Calculations on Mo2N [R-3m] with PET-OMat-S (machine-learned potential) yield a lowest Γ-point phonon frequency excluding acoustic modes (imaginary reported as negative) of 159.0 cm^-1. Calculations on Hf1 Ru1 Si2 Ti1 [I4̄m2] with MACE-MPA-0 (machine-learned potential) yield a mean atomic volume of 15 A^3/atom. With GGA-PBEsol, we obtain for Ag1 C1 Ta1 Ti1 [R3m] a DOS within ~0.2 eV of E_F of 0.523 states/eV per atom, a ⟨v_F⟩ of 1.941 10⁵ m/s, a G_Hill of 61.64 GPa, a polycrystalline Young's modulus (Hill) of 164.5 GPa, a C11 of 302.6 GPa and a C12 of 89.01 GPa. With PET-OMAD-S (machine-learned potential), we obtain for Y2SiS [R-3m] a G_Hill of 45.13 GPa, a polycrystalline Young's modulus (Hill) of 112.3 GPa, a C11 of 123.8 GPa, a C12 of 40.83 GPa, a C13 of 52.31 GPa and a C33 of 120.2 GPa. Calculations on ordered Cd₀.₂Zn₀.₈S₀.₆Te₀.₄ [R3m] ((112̄0) biaxial strain, ε = +0.75%) with r²SCAN (remark: without LO-TO splitting) yield a highest-frequency Γ mode without LO–TO splitting of 327 cm^-1. With PET-MAD-S 1.6+D3(BJ) (machine-learned potential), we obtain for As2 Ba2 O8 Sr1 [R3̄m] a G_Hill of 39.93 GPa, a polycrystalline Young's modulus (Hill) of 103.5 GPa, a C11 of 127.9 GPa, a C12 of 56.12 GPa, a C13 of 55.60 GPa and a C33 of 180.1 GPa. With GGA-PBEsol, we obtain for Na1 Sb1 Se2 [R3̄m] ((112̄0) biaxial strain, ε = -0.75%) a mean atomic volume of 25 A^3/atom. Calculations on YIr2B2C [I4/mmm] with HSE yield a calculated energy band gap of 0.0 eV. With GGA-PBEsol, we obtain for ordered Sn₀.₂₅Si₀.₇₅O₂ [Cmmm] (remark: without LO-TO splitting) a highest-frequency Γ mode without LO–TO splitting of 893 cm^-1. Calculations on Y8Si5C [I-4] (+2.4% biaxial strain in the (001) plane) with rMS-RPBEl yield a DOS within ~0.4 eV of E_F of 0.364 states/eV per atom, an energy relative to the unstrained structure of 13.42 meV per atom and an avg. in-plane stress (+ = tension) of 3.630 GPa. With GGA-PBEsol, we obtain for S2 Se3 Sn6 Te1 [P2/m] a mean atomic volume of 26 A^3/atom. With PET-OMat-S+D3(BJ) (machine-learned potential), we obtain for Ac1 B1 Li2 S2 Se2 [Fmm2] an isotropic aggregate V_S of 2.440 km s⁻¹ and a θ_D from the mean sound velocity of 302.4 K. Calculations on Ag2 Al1 Cu1 [I4/mmm] with r²SCAN yield a lowest Γ-point phonon frequency excluding acoustic modes (imaginary reported as negative) of 82.11 cm^-1. With GGA-PBEsol, we obtain for BaAlAu2Zn [I-4m2] (on the lattice of BaMgAu2Zn) a DOS within ~0.2 eV of E_F of 0.522 states/eV per atom, a ħω_p (directional average) of 5.160 eV, a bare in-plane plasma frequency ω_p,ab of 5.760 eV, an intraband plasma energy for polarisation parallel to the c axis of 3.676 eV, a (ρλ)_avg over directions of 13.78 10⁻¹⁶ Ω m² and a (ρλ)_ab of 11.44 10⁻¹⁶ Ω m². With HSE, we obtain for Li2SnGeTe4 [Fmm2] a mean atomic volume of 32 A^3/atom. With DFT-LDA, we obtain for O1-NiO2 [P-3m1] (-0.8% uniaxial strain along [1-100]) (remark: doubtful: it relaxed to a cell whose proportions differ from the given one's by over 8%; without LO-TO splitting) a highest-frequency Γ mode without LO–TO splitting of 666 cm^-1.